Calculated properties

Calculations on monoclinic K6AuCl5 [C2/m, monoclinic] with r2SCAN+rVV10 yield a shortest K–Cl distance of 3.06 Å and a shortest K–Au distance of 3.23 Å.

Calculations on Sc2Au2Bi [P4/mbm] with r2SCAN (remark: metallic, and in good metals electrons carry most of the heat) yield a bulk modulus divided by modulus of rigidity of 4.68, a longitudinal sound velocity of 3.36 km s⁻¹, a S-wave velocity V_S of 1.37 km s⁻¹, a v_m of 1.55 km s⁻¹, a θ_D of 166 K and a minimum lattice thermal conductivity of 0.44 W m-1 K-1.

Calculations on orthorhombic Ni8AlGe2 [Immm, orthorhombic] with r2SCAN yield an absolute value of eQV_zz/h at the germanium nucleus of 9.32 MHz and a frequency of the uppermost Ge NQR line of 1.45 MHz.

With r2SCAN, we obtain for tetragonal HfCu4Zn8 [I4/mmm, tetragonal] a 450 nm reflectance of 48 %, a 550 nm reflectance of 57 %, a 633 nm reflectance of 69 % and a 650 nm reflectance of 69 %.

With r2SCAN, we obtain for HfTaC2 [P4/mmm] an electronic DOS at the Fermi energy of 0.26 per eV per atom.

Calculations on Tl3Sc(BO3)2 [P-3m1] with HSE06 yield a calculated E_gap of 3.36 eV.

With r2SCAN, we obtain for Na2TiOS2 [P21/c] a bulk modulus divided by modulus of rigidity of 1.81, a longitudinal sound velocity of 4.83 km s⁻¹, a S-wave velocity V_S of 2.73 km s⁻¹, a v_m of 3.03 km s⁻¹, a θ_D of 330 K and a minimum lattice thermal conductivity of 0.76 W m-1 K-1.

Calculations on La3YTe6 [Pnnm] with r2SCAN+rVV10 shifted to the HSE06 gap yield a calculated absorption onset relative to the band gap of 0.59 eV, a photon energy at which the direct absorption coefficient reaches 10 μm⁻¹ of 2.19 eV, a direct absorption coefficient at 589 nm of 7.6 per μm and an ideal solar cell efficiency for a 0.5 μm thick absorber with direct absorption only of 9.5 %.